First-principles data

With BEEF-vdW, we obtain for Cd5PbS4Se2 (space group P3m1) a harmonic mean of the directional hole effective masses of 0.427 m0.
Calculations on β-BeO with DFT (PBEsol) yield a harmonic mean of the directional hole effective masses of 1.195 m0.
Calculations on TiMg6O8 (space group Fm-3m) (uniaxial [001] strain of +2%) with LAK yield a harmonic mean of the directional hole effective masses of 1.936 m0.
With r2SCAN+rVV10, we obtain for C20H14MnO10 (space group P-1) (remark: doubtful) a harmonic mean of the directional hole effective masses of 8.153 m0.
Calculations on Cd4CaSr3O8 (space group Pm) with r2SCAN meta-GGA (remark: doubtful) yield a harmonic mean of the directional hole effective masses of 1.422 m0.
With rVV10, we obtain for C6H6IP (space group P21/m) (under 1 GPa) a harmonic mean of the directional hole effective masses of 1.823 m0.
Calculations on Al2Se3 (space group Imm2) with DFT (PBEsol) yield a harmonic mean of the directional hole effective masses of 0.854 m0.
With rSCAN, we obtain for Li4HF3 (space group Pm-3m) (uniaxial [111] strain of +1.5%) a harmonic mean of the directional hole effective masses of 2.162 m0.
Calculations on Ga3AlAg4Se8 (space group C2) with DFT (PBEsol) yield a harmonic mean of the directional hole effective masses of 0.151 m0.
Calculations on LiRb2AsF6 (space group Fm-3m) (-3.6% uniaxial deformation along [001], cell otherwise fixed) with DFT (PBEsol) (remark: doubtful) yield a harmonic mean of the directional hole effective masses of 2.247 m0.
Calculations on C7H3F2N (space group P21/m) (under 2 GPa) with DFT-LDA (remark: doubtful) yield a harmonic mean of the directional hole effective masses of 2.521 m0.
Calculations on Pb2Cd5S6Se (space group R3m) with r2SCAN meta-GGA yield a harmonic mean of the directional hole effective masses of 1.564 m0.
Calculations on C4H6N2Te4 (space group P-1) (under 1 GPa) with r2SCAN+D3(BJ) yield a harmonic mean of the directional hole effective masses of 0.601 m0.
Calculations on MgSiS3 (space group C2/c) with r2SCAN meta-GGA yield a harmonic mean of the directional hole effective masses of 1.127 m0.
With OFR2, we obtain for C23H12F3NO6S4 (space group P-1) a harmonic mean of the directional hole effective masses of 5.742 m0.
Calculations on H2Ca2O3 (space group P-3m1) with HLE17 (remark: doubtful) yield a harmonic mean of the directional hole effective masses of 2.000 m0.